Computed values

1. platinum (Fm-3m), unsupported (111) film with a thickness of 4.07 nm, made, 18-atomic-layer-thick film: RPBE on rescaled PBEsol geometries (remark: not checked against measurements) excess energy over the bulk crystal (0 K) 0.061 eV/atom, excess energy per nominal surface area (0 K) 1.27 J/m²